[DFT (r2SCAN)] Bi2 Ge1 Rh3 (space group Cmc2₁): CIELAB lightness L* = 77, colour parameter a* = 2, yellowness (b*) = 1, chroma C* = 2
[DFT (r2SCAN)] Au1 Co1 Ir2 La6 (space group R3): CIELAB lightness L* = 76, colour parameter a* = 0.00, yellowness (b*) = 3, chroma C* = 3
[DFT (r2SCAN)] Al2 Cu3 Mg1 (space group P4/mmm): CIELAB lightness L* = 88, colour parameter a* = -1, yellowness (b*) = -1, chroma C* = 2
[DFT (r2SCAN)] Pt3AuB (space group C2/m): CIELAB lightness L* = 81, colour parameter a* = 1, yellowness (b*) = 11, chroma C* = 11
[DFT (r2SCAN)] RhSnBi (space group F-43m): CIELAB lightness L* = 80, colour parameter a* = 0.00, yellowness (b*) = 13, chroma C* = 13
[r2SCAN+rVV10] AsP (space group C2/m): CIELAB lightness L* = 65, colour parameter a* = 1, yellowness (b*) = -2, chroma C* = 2
[DFT (r2SCAN)] As1 Ir2 Si1 Sr1 (space group I4mm): CIELAB lightness L* = 72, colour parameter a* = 3, yellowness (b*) = 6, chroma C* = 7
[DFT (r2SCAN)] NbCu3Zn2 (space group P4/mmm): CIELAB lightness L* = 73, colour parameter a* = 16, yellowness (b*) = -3, chroma C* = 16
[DFT (r2SCAN)] Ag2 Ca1 Zn3 (space group P6/mmm): CIELAB lightness L* = 88, colour parameter a* = -4, yellowness (b*) = 13, chroma C* = 14
[DFT (r2SCAN)] Co3 P1 W2 (space group P6₃/mmc): CIELAB lightness L* = 79, colour parameter a* = -2, yellowness (b*) = 2, chroma C* = 3
[DFT (r2SCAN)] C3 Hf2 Ti1 (space group Pnma): CIELAB lightness L* = 72, colour parameter a* = 1, yellowness (b*) = 2, chroma C* = 2
[DFT (r2SCAN)] In3 La2 Zn3 (space group Pmmm): CIELAB lightness L* = 88, colour parameter a* = -2, yellowness (b*) = 5, chroma C* = 6